Simulation summary

B16Se15S [Cm]
functional: DD-RSH-CAM with spin-orbit coupling
computed band gap: 2.98 eV

SrCaTi₂O₆ [Cmcm]
functional: DFT (r2SCAN)
density: 4.59 g/cm³
energy above competing phases: 15 meV/atom
cohesive energy: 6.45 eV/atom

SrMg₂₄Zn₃Ni₄O₃₂ [I4/mmm]
functional: r2SCAN+U
density: 4.36 g/cm³
energy above competing phases: 49 meV/atom

barium sulphide (211) [Pm3̄m]
functional: r2SCAN+rVV10
ionization potential: 4.18 eV
measured: BaS (cubic, Fm-3m): ionisation energy = 4.9 eV (298 K, photoelectric threshold)

Ba₃Fe₂WO₉ [P6₃/mmc]
functional: DFT (r2SCAN)
largest atomic moment: 3.82 μB
magnetisation: 0.00 T
lead of parallel spins over the best other order: -32 meV per magnetic atom

CaGdZn₄ [Imm2]
functional: DFT (r2SCAN)
density: 6.24 g/cm³
energy above competing phases: 3 meV/atom
cohesive energy: 2.35 eV/atom
states at Fermi level: 0.60 per eV per atom

MgSc2S4 [Fd-3m]
functional: the study of doping limits (r2SCAN+rVV10, against HSE06's band edges)
n-type doping limit below the conduction-band bottom: -0.15 eV
p-type doping limit above the valence-band top: 0.41 eV
lower doping limit: -0.15 eV

LiBa₇W₈O₃₂ [I4̄]
functional: B3LYP
magnetic moment: 0.02 μB/atom

monoclinic ZrO2 [P21/c], Ga on Zr's site
functional: the study of a defect (r2SCAN, along one configuration coordinate)
width of the defect's emission band at half its height, at 300 K: 0.65 eV
defect's Huang-Rhys factor: 23.2

MgBe2P2 [P-3m1]
functional: DD-r2SCANH
excess of the least direct gap over the band gap by DD-r2SCANH: 2.16 eV

hafnium monosilicide (010) [Cmcm]
functional: DFT (r2SCAN)
surface energy: 1.83 J/m2

Fe₅Pt₆Ga (123) [Immm]
functional: DFT (r2SCAN)
surface energy: 1.70 J/m2